| Crystal | Space group | System | Theory | Remark | Result |
|---|---|---|---|---|---|
| indium zinc oxide (amorphous, 1 In per 1 Zn) | - | O atom (bonded to 3 In; 3.19 Å from the defect) at interstitial H (charge -1; as a hydroxyl; nearest metals Zn at 2.3 Å, Zn at 2.5 Å, In at 2.8 Å, Zn at 3.3 Å and In at 3.3 Å) | LAK on r2SCAN geometries | such values missed their lab check; a learned potential made the glass; it may ionize in a larger cell; metals trap two of the electrons, and in HSE06 such forms are almost never as stable as charge +1 | ¹⁷O C_Q 4.75 MHz |
| Ga-doped polar orthorhombic Hf0.5Zr0.5O2 (Pca2₁) with Ga on 12.5% of cation sites and charge-compensating vacancies on 3.12% of O sites | - | on a (001) polar-phase template at -2% epitaxial strain, in its own energetically favored orientation, one Hf14Zr14Ga4O62 quasirandom configuration | DFT-r2SCAN | not checked against measurements | calculated energy gap (counting any defect levels) 4.30 eV |
| monoclinic HfO2 | P21/c | N on O's site next to N on O's site, in its lowest form at each charge | DFT-HSE06 | an unsure charge correction; not checked against measurements | relaxation volume in charge state +4 with the Fermi level at the valence band maximum 9.2 Å³; defect relaxation volume in charge state +4 at EF = E_CBM 9.4 Å³ |
| indium gallium oxide (amorphous, 2 In per 1 Ga) | - | Ga atom (bonded to 5 O at 1.91 to 2.01 Å), defect-free quenched configuration #7 | HSE06 on r2SCAN geometries | such values missed their lab check; a learned potential made the glass | quadrupole interaction constant C_Q of the ⁷¹Ga nucleus 24.8 MHz |
| bare RuAl(110) | - | ordered monolayer of the phosphonic acid C2H7O3P (R-PO(OH)2 → RPO3H* + ½ H2, R = ethyl), 3.19 molecules per nm², 2 per cell | rev-vdW-DF2 | this kind of calculation missed its lab check; r2SCAN+rVV10's magnetism here may be an artefact; such changes were mostly too negative | Φ_coated − Φ_uncoated -1.50 eV |
| HfZrO4 | Pc | Mn on Hf's site, polar orthorhombic phase, Hf and Zr in alternate (001) planes, charge -2, spin 5/2, about C1 symmetry, nucleus: O with 1 Zr at 2.04 Å, 1 Hf at 2.06 Å and 1 Mn at 2.09 Å, 2.09 Å from the atom with the most spin | DFT-HSE06 | - | p contribution to the site's PAW-sphere spin magnetisation 0.016 electrons |
| In-Ga-Zn oxide (amorphous, 2:3:1 metal atomic ratio) | - | nearest metal to an H on metal at an O vacancy holding one H (charge -1; with two electrons trapped on metals) | LAK on r2SCAN geometries | such values missed their lab check; a learned potential made the glass; most sites may ionize in a larger cell; some sites aren't minima in HSE06; some sites include a lasting rearrangement of the glass; most sites are probably less stable than at charge +1 | magnitude of the ⁷¹Ga quadrupole coupling constant C_Q, averaged over 21 sites where the metal is Ga 21.7 MHz; absolute ⁷¹Ga C_Q (lowest of 21 sites where that metal is Ga) 7.8 MHz; largest absolute ⁷¹Ga NQCC (C_Q) across 21 sites where that atom is Ga 37.7 MHz; SD (1σ) of absolute ⁷¹Ga C_Q values (21 Ga sites) 8.5 MHz; mean ⁷¹Ga quadrupolar coupling strength C_Q (magnitude) over 11 sites bonded to 3 O and 1 H 24.9 MHz; mean ⁷¹Ga quadrupolar coupling strength C_Q (magnitude) over 10 sites bonded to 4 O and 1 H 18.3 MHz |
| divanadium nitride | P-31m | dissolved Mn, rich limits from the elemental reference phases or the onset of spontaneous vacancy formation, neglecting secondary compound phases | DFT-r2SCAN | this method missed its lab check | equilibrium activation energy for diffusion by the V vacancy mechanism, relative to its most stable site (V-rich limit) 5.10 eV; equilibrium activation energy Q for diffusion via V vacancies in the N-rich limit, measured from its lowest-energy site 3.45 eV |
| Mn_2 cluster on α-cristobalite SiO2(101) (2.4 OSiMe3/nm², 2.4 OH/nm²) | - | lowest-energy structure found, unreacted with the surface | rev-vdW-DF2 | the same calculation in r2SCAN+rVV10 missed its lab check; an atom lies within the surface; may include a change of the surface itself; rests on an intact structure that is metastable against reacting with the surface | binding energy per atom relative to isolated adatoms (positive = bound) 0.31 eV; adatom detachment energy (one atom, final state an isolated adatom) 0.63 eV |
| rock-salt magnesia | - | pair made of oxygen-site fluorine and magnesium-site scandium, charge 0, spin 1, about Cs symmetry, nucleus: O with 5 Mg at 2.05 to 2.11 Å and 1 Sc at 2.26 Å, 2.26 Å from the atom with the most spin | DFT-HSE06 | the ground state is unsure | smallest-magnitude principal value of the ¹⁷O hyperfine tensor -5.78 MHz; principal component of A(¹⁷O) with the second-largest magnitude -6.79 MHz; ¹⁷O A-tensor eigenvalue of largest magnitude -9.15 MHz; core spin-polarisation contribution to A_iso(¹⁷O) 0.59 MHz |
| gaseous Zn2C16H28, the dimer of Zn(C4H7)2 (C4H7 has SMILES [CH-]=C(C)C) | - | corresponding to the crystal of space group P21 with a primitive cell of 16 formula units | rev-vdW-DF2 | - | dipole moment magnitude 0.32 D |
| ordered ZnSe0.25S0.75 | P-43m | selenium-site phosphorus, alloy with ordered site occupancies | DFT-HSE06 | - | distance between P and its nearest neighbor S in the +1 charge state 2.22 Å; phosphorus displacement from the lattice site in the +1 charge state 0.87 Å; distance between P and its nearest neighbor Zn in the 0 charge state 2.33 Å; phosphorus displacement from the lattice site in the 0 charge state 0.03 Å |